Computed values

Within r²SCAN ΔSCF, the Al_Ga–Al_Ga pair in IGZO (space group No. 10) (Ga and Zn ordered in rows, charge 0, atom: O with 2 Al at 1.83 Å and 1 Zn at 2.02 Å, 1.8 Å from the defect) (remark: such values missed their lab check) is found to have an O 1s XPS chemical shift vs. the equivalent site in the defect-free crystal of -0.05 eV, an O 1s BE shift referenced to the mean over O sites in the pristine host of 0.22 eV, an O 1s BE shift due to initial-state effects, relative to the same lattice site in the pristine bulk of -0.45 eV and a final-state contribution to the O 1s core-level shift relative to the same site in the perfect crystal of 0.40 eV.

Within r²SCAN+rVV10, one Sc atom on free-standing graphene with a four-atom hole (one C and its three neighbours) whose 6 rim atoms each carry one H (at the transition state for passing through) is found to have a sheet deformation energy of 1.01 eV.

Within PBEsol (partly with r²SCAN force constants) + T-matrix and Boltzmann transport, the W_Ga defect in gallium phosphide (q = +1, S = 2/2, without phonon–carrier scattering, n_def = 1×10²⁰ cm⁻³) (remark: the same calculation in r2SCAN missed its lab check on dopants that give free carriers; the defect's scattering is probably a little low; leaves out scattering by the defect's spin or reorientation; from a small supercell, whose images affect the defect strongly) is found to have an average inverse relaxation time for phonon-defect scattering at 0.5 THz (force-constant change ΔK only) of 0.0074 ns⁻¹, an average inverse relaxation time for phonon-defect scattering at 1 THz (force-constant change ΔK only) of 0.15 ns⁻¹, an average inverse relaxation time for phonon-defect scattering at 1.5 THz (force-constant change ΔK only) of 1.2 ns⁻¹, an average inverse relaxation time for phonon-defect scattering at 2 THz (force-constant change ΔK only) of 7.3 ns⁻¹ and an average inverse relaxation time for phonon-defect scattering at 3 THz (force-constant change ΔK only) of 37 ns⁻¹.

the gas-phase reaction Ge(NMe2)4 + H2S → Ge(NMe2)3(SH) + HNMe2 was studied in CCSD(T)//PBE0-D3(BJ) (remark: not checked against measurements), where its heat of reaction at 298 K (ΔH, negative if exothermic) equals -27.4 kJ mol⁻¹.

A surface Ru atom (bonded to 9 Ru, and to Cl and Si of the adsorbate; level with the adsorbate-free surface's top heavy atom) beside intact adsorbed SiCl2 on bare Ru(0001) (coverage 0.99 per nm²) was studied in r²SCAN+rVV10 (remark: at best metastable, as a reacted form is lower), where its length of the shortest ruthenium–ruthenium bond equals 2.59 Å, its largest bond length d(Ru–Ru) equals 2.78 Å, its d(Ru–Cl_ads) equals 2.50 Å and its d(Ru–Si_ads) equals 2.83 Å.

Within PBEsol on HSE06 geometries, the N_O–V_Zn pair in zinc oxide (charge +1, spin 1, about C1 symmetry, nucleus: O with 4 Zn at 1.93 to 2.00 Å, 3.18 Å from the atom with the most spin) is found to have an isotropic ¹⁷O hyperfine constant A_iso of -4.42 MHz, a ¹⁷O dipolar hyperfine coupling T (A∥ = a_iso + 2T) of -1.75 MHz, a ¹⁷O quadrupolar coupling constant C_Q of -0.60 MHz and a Voronoi spin population of the atom of 0.021 electrons.

Within rev-vdW-DF2, the decomposition of surface-bound Mo(C2H5)F to surface-bound Mo(C2H5) and fluorine adatom on Mo(110) is found to have a transition-state Mo–F bond length for the bond being broken of 2.78 Å, a magnitude of the TS imaginary frequency with the slab atoms held fixed of 161 cm-1, a q_Bader(ads) at the TS of -0.77 e and a ZPE(TS) − ZPE(reactant state) of -0.02 eV.

Within r2SCAN meta-GGA, interstitial hydrogen in amorphous indium gallium oxide (In:Ga = 2:1) (O-In1Ga2 sites, averaged) (remark: a learned potential made the glass; not checked against measurements) is found to have a ΔE vs the average O site for the +1 charge state of -0.07 eV.

an N dangling bond (backed by three Ga) near the interface of SiO2 on GaN(1-100) (1.0 Å into the GaN from interface 1, Fermi level at the VBM of GaN, against H2 molecules) was studied in HSE06 hybrid DFT (remark: one site in one model; not checked against measurements), where its formation energy relative to the H-passivated site (q = 0) equals 2.71 eV and its formation energy relative to the H-passivated site (q = -1) equals 4.13 eV.

Within transition-state theory on rev-vdW-DF2//r²SCAN+rVV10, the reaction [C7H18NSi]* + Hf(NMe2)4 → NMe2* + [C7H18NSi]Hf(NMe2)3* (Hf(NMe2)4 = tetrakis(dimethylamido)hafnium) at a full inhibitor layer of (diethylamino)trimethylsilane (bound by SiMe3(NEt2) → SiC7H18N* + ½ H2; 2.0 per nm²) on clean W(110) surface (surface cell area 1.48 nm², p = 10 Pa) (remark: not checked against measurements; an unconfirmed saddle; its electronic state is in doubt; the product can fall back, so it assumes a further step that takes 1 s; with estimated vibrations) is found to have a log10 of the site-normalised net rate (s⁻¹) at 150 °C, parallel reactions not considered of -27.6, a log10 of the site-normalised net rate (s⁻¹) at 250 °C, parallel reactions not considered of -23.7 and a log10 of the site-normalised net rate (s⁻¹) at 350 °C, parallel reactions not considered of -21.9.

Within PBE0-D3(BJ)//ωB97X-D3(BJ), the gas-phase dissociation TaCl2Br → TaClBr + Cl (remark: not checked against measurements; a ground state's spin is unsure) is found to have a BDE(0 K) of 4.72 eV.

the first transition state in the aqueous oxidation of the Si-H bond of Si(OH)2F-H by peracetic acid (3 further explicit waters, etchant at 1 mol/L, multistep oxidation; at this point: Si-O forms and H transfer) was studied in ωB97M-V/SMD//B3LYP-D4, where its WBI of the Si–H bond to the leaving group equals 0.81, its intrinsic atomic orbital partial charge on the central silicon atom equals 1.70 e, its charge of the departing H atom in the intrinsic atomic orbital basis equals -0.24 e and its Wiberg bond index of the forming Si–O bond equals 0.28.